According to r²SCAN+D3(BJ)-ATM, a neutral Li interstitial in SnTi2O6 (C2) (36-atom cell, from the pure elements) (remark: doubtful: it includes the strain energy of another functional's geometry) has a formation energy E_f of -1.46 eV.

At the HSEsol level, a 2D slab of Bi2GeTe4 (#166) (1L) shows an electron affinity of 4.25 eV.

At the vdW-DF level, a 2D slab of NbSe4Y (#10) (1L) (remark: doubtful: it includes the strain energy of another functional's geometry) shows a heat of formation of -1.11 eV atom⁻¹.

According to RPBE, a neutral oxygen vacancy in AgAuO (#67) (supercell size: 24 atoms, reference: pure elements) (remark: doubtful: it includes the strain energy of another functional's geometry) has a formation energy E_f of -0.68 eV.